| compound | space group | case | theory | remark | electron affinity [eV] |
|---|---|---|---|---|---|
| As2BaGa2 | P21/c, #14 | (0 1 0) surface, 20.2 Å thin film | DFT (PBE) | - | 3.5 |
| Zr2SnPtSe8 | - | sheet | DFT (PBE) | - | 5.0 |
| LiNbO3-type LiO3Ta | - | (11-20) surface, 5.1 Å thin film | DFT-LDA | - | 2.7 |
| hexagonal GeO2 | - | (0001) surface, 7.6 Å thin film | DFT (PBEsol) | - | 5.5 |
| HfO2 | - | (001)-oriented film, approximately 10 Å thick | DFT (PBEsol) | - | 2.4 |
| GaN3Sc2 | Cmc21, #36 | (1 0 0) surface, 10.7 Å thin film | HSE06 hybrid DFT | - | 1.6 |
| Ge2Si3Sn | P3m1, #156 | (11-20) surface, 4.0 Å slab, dangling bonds saturated with H | r2SCAN meta-GGA | - | 2.8 |
| SSe3Sn2 | Pc, #7 | 2D sheet, 2 layers thick | r²SCAN+D3(BJ) | doubtful | 5.2 |